Computed values

r2SCAN with HSE06 band edges gives a N dopant on an O site in triclinic ordered Hf0.5Zr0.5O2 (P-1) (site 2i at 0.43 0.17 0.34) (remark: further charges may be stable) an emission width at 300 K (electron capture at charge 0) of 0.67 eV.

r2SCAN+rVV10 with HSE06 band edges gives an Y-on-Cu antisite defect in trigonal YCuTe2 (P3m1) (remark: further charges may be stable) an emission width at 300 K (hole capture at charge +1) of 0.23 eV.